First-principles data

## Sn₂GeS₆, isolated sheet
r²SCAN+D3(BJ) results
VBM depth below vacuum: 6.95 eV

## Bi₃ScSe₃Te₃, isolated sheet
WC results
remark: doubtful
VBM depth below vacuum: 5.82 eV

## VReS₄, isolated sheet, uniaxial ε = +4.5% along the shortest lattice translation
GGA-PBE results
VBM depth below vacuum: 5.59 eV

## MoTe2, sheet
HSE03 results
VBM depth below vacuum: 5.10 eV

## GaS (gallium monosulfide), isolated sheet
r²SCAN results
VBM depth below vacuum: 6.51 eV

## PtS2, sheet
GGA-PBE results
VBM depth below vacuum: 6.37 eV

## WSe₂ (tungsten(IV) selenide), isolated sheet
GGA-PBE results
VBM depth below vacuum: 5.12 eV

## LiGaSSe, isolated sheet, in the InGaSSe lattice
PBE+D4 results
remark: doubtful
VBM depth below vacuum: 3.35 eV

## Hf2ZrS2Se4, sheet, +2.25% uniaxial strain in its plane, at right angles to a shortest lattice vector
DFT-LDA results
remark: doubtful
VBM depth below vacuum: 5.94 eV

## WSeTe, sheet, +1% biaxial strain in its plane
GGA-PBE results
remark: doubtful
VBM depth below vacuum: 5.31 eV

## CdH₂O₂, isolated sheet
GGA-PBEsol results
VBM depth below vacuum: 4.31 eV

## ZnWO4, sheet
GGA-PBEsol results
VBM depth below vacuum: 7.65 eV

## SnGeSe₂, isolated sheet
rev-vdW-DF2 results
VBM depth below vacuum: 4.95 eV

## Bi₂GaSbTe₆, isolated sheet
HSE03 results
VBM depth below vacuum: 5.35 eV

## Bi2Te3, sheet, -1% biaxial strain in its plane
PBE+D3 results
VBM depth below vacuum: 5.38 eV

## PbSnNF, isolated sheet
GGA-PBE results
remark: doubtful
VBM depth below vacuum: 5.03 eV

## Y₂Se₂Te, isolated sheet
DFT-LDA results
VBM depth below vacuum: 5.94 eV

## SnGeSb₄Te₈, isolated sheet, +1% in-plane biaxial strain
GGA-PBEsol results
VBM depth below vacuum: 4.73 eV

## AlBAs₂, isolated sheet
GGA-PBEsol results
VBM depth below vacuum: 5.15 eV

## MoS2, sheet
HSE06@PBE results
VBM depth below vacuum: 6.07 eV

## SnGeS₂, isolated sheet, +1.5% in-plane uniaxial strain perpendicular to the shortest lattice vector
HSE06@PBE results
VBM depth below vacuum: 5.11 eV

## HfSnS₄, isolated sheet
r²SCAN results
VBM depth below vacuum: 6.87 eV

## WSeS (tungsten sulfide selenide), isolated sheet, uniaxial ε = +2.25% along the shortest lattice translation
LAK results
remark: doubtful
VBM depth below vacuum: 5.42 eV

## BiSbSeTe₂, isolated sheet, in the InSbSeTe₂ lattice
rSCAN results
remark: doubtful
VBM depth below vacuum: 5.30 eV

## ScGe₂SbS₅, isolated sheet, +1.5% in-plane biaxial strain
GGA-PBE results
remark: doubtful
VBM depth below vacuum: 6.52 eV

## GeBiSbTe₄, isolated sheet, +2% in-plane biaxial strain
HSE results
remark: doubtful
VBM depth below vacuum: 5.10 eV

## InB₂N₃, isolated sheet, +1.5% in-plane uniaxial strain perpendicular to the shortest lattice vector
DFT-LDA results
VBM depth below vacuum: 5.53 eV

## MoSeTe, isolated sheet
WC results
remark: doubtful
VBM depth below vacuum: 5.57 eV

## TiHf₂S₄Se₂, isolated sheet
HSE results
VBM depth below vacuum: 6.29 eV

## Hf₃ZrSe₈, isolated sheet, +2.25% in-plane biaxial strain
GGA-PBE results
VBM depth below vacuum: 5.79 eV

## CdZnCl4, sheet
GGA-PBE results
VBM depth below vacuum: 8.00 eV

## BSb (boron antimonide), isolated sheet
HSEsol results
VBM depth below vacuum: 4.79 eV